Calculations on aluminium with LDA (VWN) yield a computed band gap of 0.00 eV. In the lab, it shows a band gap of 0 eV (a metal, no gap).
With GGA-PBE, we obtain for Co6Ag in No. 164 a computed band gap of 0.00 eV.
With GGA-PBE, we obtain for SrCaMg4Bi4 in P2/m a computed band gap of 0.56 eV.
Calculations on ZrTi3V2N6 in No. 25 (biaxially strained by +1.6% in the (001) plane, cell otherwise fixed) with GGA-PBE yield a computed band gap of 0.00 eV.
With revPBE, we obtain for a 2D sheet of TiSTe a computed band gap of 0.00 eV.
Calculations on antimony(III) iodide in No. 173 (-1.2% strain applied along the [11-20] axis) with HSE06@PBE yield a computed band gap of 2.20 eV. Experimentally, unstrained SbI3 (R-3) has a band gap of 2.2 eV.
Calculations on Cu2InAlO4 in No. 10 (-0.75% strain applied along the [010] axis) with GGA-PBE yield a computed band gap of 0.93 eV.
With PBE0@PBE, we obtain for MgHgZnTe3 in No. 156 (-4.5% equibiaxial strain in (0001)) a computed band gap of 1.68 eV.
With GGA-PBEsol, we obtain for In3Cu5O4 in No. 8 (P = 3 GPa) a computed band gap of 0.00 eV.
Calculations on W2S3Te in No. 156 with optB88-vdW yield a computed band gap of 0.44 eV.
Calculations on ZrGeSi2O8 in No. 12 (+0.8% equibiaxial strain in (001)) with GW (G₀W₀@PBE) yield a computed band gap of 4.93 eV.
Calculations on Zn2TeS in No. 115 with GGA-PBE yield a computed band gap of 0.89 eV. In experiments on ZnS0.5Te0.5 (alloy), the band gap is 2.36 eV.